DFT results

Crystal & Case & Functional & Remark & Result \\
\hline
interstitial H near the interface of amorphous Al2O3 on amorphous InGaZnO4 & 0.4 Å into the amorphous InGaZnO4 from interface 2, bonded to 1 O at charge +1, bonded to 1 In at charge -1 & HSE06 & one site in one model; its depth differs with its charge & total spin magnetization in charge state -1 0.00 μ_B; shortest bond length of the H atom, to In, charge state -1 1.786 Å; net atomic charge on the H atom from IAO population analysis, charge state -1 -0.22 e \\
bare RuAl(110) & surface Ru atom (bonded to 6 Al and 4 Ru, and to Cl of the adsorbate; 0.1 Å above the adsorbate-free surface's top heavy atom; one of 2 alike) beside reacted SiH2Cl2 (split into ClSi (on Ru), 2 × H (on Ru) and Cl (on Al and Ru)), coverage 1.00 per nm² & PBEsol ΔSCF on r2SCAN+rVV10 geometries & its lab check passed, but had no case like this; other products may be lower & Ru 3d5/2 chemical shift referenced to the substrate's own Ru 3d5/2 line 0.02 eV \\